| compound | symmetry | case | method | remark | result |
|---|---|---|---|---|---|
| RuAl2 (010) surface | Fddd, #70 | 10.0 Å thin film | r²SCAN | - | surface energy 2.59 J/m² |
| Sr2OsH6 | Fm-3m, #225 | V_Sr^{×} defect, 72-atom host supercell, chemical potentials taken from the elemental phases | HSE | doubtful: it includes the strain energy of another functional's geometry | formation energy 6.40 eV |
| Sc4Y4As4Bi3Sb | R3m, #160 | - | GGA-PBEsol | - | elastic constant C44 59.77 GPa; highest zone-centre vibration of the computed cell 231.5 cm⁻¹; energy of mixing from ScYAsSb and ScYAsBi in the R3m structure 1.193 meV/atom; Poisson's ratio (Hill average) 0.270; longitudinal speed of sound in a polycrystal 4.384 km/s; transverse speed of sound in a polycrystal 2.461 km/s |
| In5GaSe3S3 | P1 | neutral In interstitial, 36-atom cell, from the pure elements | HSE06+D3(BJ) | doubtful: it includes the strain energy of another functional's geometry | formation energy 1.72 eV |